Simulation summary

With HSE, we obtain for Li_{Mg}–B_{Mg} in B1 magnesium monoxide (charge -1, spin 1/2, about Cs symmetry, nucleus: O with 5 Mg at 1.96 to 2.05 Å, 2.8 Å from the atom with the most spin, mean of 2 alike) a p-projected spin magnetization within the atom's PAW sphere of 0.018 electrons.